Calculated properties

BaSrCaTaO6 (Cm) was studied in DFT (r2SCAN), where its average distance from Ba to its 12 nearest neighbors equals 3.003 Å and its average distance from Sr to its 12 nearest neighbors equals 2.993 Å.